DFT results

Formula	System	Theory	Remark	Result
the reaction Mo(CH2CHCH2)Cp(CO)2* → MoCp(CO)2* + CH2CHCH2* on Mo(321) precovered with 1.8 (Cp) per nm²	1.67 nm² cell	r2SCAN+rVV10//rev-vdW-DF2	the same calculation in rev-vdW-DF2 missed its lab check on clean surfaces' barriers; an adsorbate's ring lies on the surface, and has nearly left its metal; it may split as it lands; the barrier may be far too high, as the path may not begin at the reactant's lowest pose; DFT didn't follow the whole path	forward barrier Ea,fwd, referenced to the adsorbed reactant 0.91 eV
the reaction cyclo[CCHCHCHCH]* → CHCHCHCCH* on Al-terminated NiAl(100)	-	rev-vdW-DF2	this method missed its lab check	forward barrier Ea,fwd, referenced to the adsorbed reactant 1.48 eV
reaction TiCp2* → Ti(cyclo[CCHCHCHCH])(Cp)* + H* on Si/Ti-terminated C54-TiSi2(131) (axes a < b < c)	-	RPBE//rev-vdW-DF2	an adsorbate's ring lies on the surface, and has nearly left its metal	forward barrier Ea,fwd, referenced to the adsorbed reactant 0.94 eV
Rh(acac)(CO)2* → Rh(CO)2* + acac* on Rh(100)	acac: acetylacetonate	rev-vdW-DF2	this method missed its lab check	forward barrier Ea,fwd, referenced to the adsorbed reactant 1.06 eV; apparent activation barrier, referenced to the gas-phase reactant -3.03 eV